Computed values

Compound  Theory  Longest C-F bond length within the adsorbate [Å]
BOC(CF3)(CHC(CF3)(O)) adsorbed on Rh(111)  rev-vdW-DF2  1.36
SiOC(CF3)(CHC(CF3)(O)) on Ir(211)  rev-vdW-DF2  1.36